First-principles data

Compound & Symmetry & Functional & Result \\
\hline
AgIn2Ga & Amm2 & r2SCAN & optical reflectivity R at 450 nm 80 %; optical reflectivity R at 550 nm 81 %; optical reflectivity R at 633 nm 82 %; optical reflectivity R at 650 nm 83 % \\
RbOsHBr6 & P1 & r2SCAN+rVV10 & absolute value of eQV_zz/h at the hydrogen nucleus 0.036 MHz; maximum hydrogen nuclear quadrupole resonance (NQR) frequency 0.029 MHz \\
Y3Al3Ge2 & Cmcm & r2SCAN & average partial charge on yttrium by Bader partitioning 1.53 e; average partial charge on germanium by Bader partitioning -2.43 e \\
Sr12Ga6Al & Im-3 & r2SCAN & average atomic basin volume of strontium from Bader analysis 26.8 Å3; average atomic basin volume of gallium from Bader analysis 44.8 Å3; average atomic basin volume of aluminum from Bader analysis 78.5 Å3 \\
TiNiPdZn & I-4m2 & r2SCAN & average partial charge on titanium by Bader partitioning 1.44 e; average partial charge on nickel by Bader partitioning -0.50 e; average partial charge on palladium by Bader partitioning -0.96 e; average partial charge on zinc by Bader partitioning 0.02 e \\
TlFeVSe3 & P21/m & r2SCAN & magnetic moment per atom 0.0 Bohr magnetons per atom \\
Mg5PdIn4 & P4/mmm & r2SCAN & L* (CIELAB colour) 92; CIE a* 0.00; color parameter b* 1; chroma (C*_ab) 1 \\
Sc4BiSb2 & I-42d & r2SCAN & calculated fundamental gap including spin–orbit effects 0.00 eV \\